| Compound | Space group | Theory | Result |
|---|---|---|---|
| K2Si2S5 | C2/c | r2SCAN+rVV10 | nearest neighbours (Si–S) 2.03 Å; nearest neighbours (K–S) 3.14 Å |
| Ti$_2$VCo$_3$ | P$\bar{3}$m1, #164 | DFT-r2SCAN | states at the Fermi level 0.70 per eV per atom |
| C24H38Si2 | P-1 | r2SCAN + spin-orbit coupling | r2SCAN gap with the coupling 3.01 eV |
| BaLaZnAmO5 | Fmmm | DFT-r2SCAN | energy of formation -2.91 eV/atom |
| Ca$_3$Au$_2$Ga$_9$ | Immm, #71 | DFT-r2SCAN | states at the Fermi level per eV per atom of its element (Ca 3d) 0.24; states at the Fermi level per eV per atom of its element (Au 5d) 0.077; states at the Fermi level per eV per atom of its element (Ga 4s) 0.062; states at the Fermi level per eV per atom of its element (Ga 4p) 0.17 |
| MnFe3Sn2(PO4)6 | R3 | r2SCAN+U | net moment 0.03 μB/atom |
| V$_6$InGa | Pm$\bar{3}$, #200 | DFT-r2SCAN | plasma frequency 1.57 eV; rms Fermi velocity 1.56 ×10⁵ m/s; resistivity times mean free path 34.6 ×10⁻¹⁶ Ω m² |
| triclinic Li6CuB4O10 | #1 | DFT-r2SCAN | computed band gap 1.90 eV |
| Ca$_3$Pd$_3$Al | Cmcm, #63 | DFT-r2SCAN | volume 22.3 Å³/atom |
| Ta$_4$VSi$_3$ | I4/mcm, #140 | DFT-r2SCAN | energy of formation -0.65 eV/atom |
| RbAgCaCl$_4$ | P2$_1$/m, #11 | r2SCAN+rVV10 | electron density of states mass 0.48 m_e; effective density of conduction states at 300 K 8.4e+18 per cm³; distance to the next conduction band 1.43 eV; hole mass 3.1 m_e; hole density of states mass 6.9 m_e; effective density of valence states at 300 K 4.6e+20 per cm³ |
| Gd(SH)$_2$Cl | P2$_1$/m, #11 | r2SCAN+rVV10 | field gradient Vzz (Gd) 3.98 ×10²¹ V/m²; field gradient's asymmetry (Gd) 0.90; quadrupole coupling size (Gd) 122 MHz; highest NQR line (Gd) 68.8 MHz; field gradient Vzz (Cl) -4.41 ×10²¹ V/m²; field gradient's asymmetry (Cl) 0.57 |
| K$_2$Pa$_2$O$_5$F$_2$ | I4/mmm, #139 | DFT-r2SCAN | field gradient Vzz (K) -1.90 ×10²¹ V/m²; field gradient's asymmetry (K) 0.00; quadrupole coupling size (K) 2.77 MHz; highest NQR line (K) 1.38 MHz; field gradient Vzz (Pa) 15.7 ×10²¹ V/m²; field gradient's asymmetry (Pa) 0.00 |
| CeAsO$_3$ | P2$_1$/m, #11 | r2SCAN+U | site moments (Ce) 0.96 μB |
| LuWO$_4$ | I4$_1$/a, #88 | DFT-HSE06 | computed band gap 1.75 eV |
| Ca$_3$GaN$_3$ | P6$_3$/m, #176 | DFT-r2SCAN | mean electron mass 0.27 m_e |
| K$_2$CeTeO$_6$ | Fm$\bar{3}$m, #225 | r2SCAN shifted to the HSE06 gap | onset of direct absorption at 10 per μm 3.75 eV; direct absorption at 589 nm 0.00 per μm; efficiency of an ideal solar cell 0.5 μm thick by direct absorption 0.5 % |
| Pd$_{12}$In$_3$Sn | P4/mmm, #123 | DFT-r2SCAN | absorption of a small sphere in water (400 to 700 nm) 16 μm²/μm³; absorption of a small sphere in water (700 to 1350 nm) 3.9 μm²/μm³ |
| Mg$_4$NiIn | C2/c, #15 | DFT-r2SCAN | energy of formation -0.12 eV/atom |
| MgHgSe$_2$ | Pmn2$_1$, #31 | r2SCAN + spin-orbit coupling | valence spin splitting 0.00 meV; valence spin splitting coefficient α 0.05 eV Å; conduction spin splitting 0.00 meV; conduction spin splitting coefficient α 0.06 eV Å |
| MgIn$_6$WO$_{12}$ | P$\bar{1}$, #2 | r2SCAN+U | gap slope with pressure 30.5 meV/GPa; computed gap slope with log volume -4.83 eV; computed least direct gap slope with log volume -4.76 eV; log moment slope with log volume 0.09; hydrostatic bulk modulus 158 GPa |
| YMg$_2$Pd$_4$Al | R$\bar{3}$m, #166 | DFT-r2SCAN | nearest neighbours (Pd–Al) 2.52 Å; nearest neighbours (Mg–Pd) 2.64 Å; nearest neighbours (Y–Pd) 2.91 Å |
| Ca$_2$PdRuO$_6$ | C2/m, #12 | DFT-HSE06 | computed band gap 0.00 eV |
| Pd8AuTe2 | C2/m | DFT-r2SCAN | electrons per atom (filled shells, Te 5p) 3.9; band centre from the Fermi level (filled shells, Te 5p) -4.99 eV |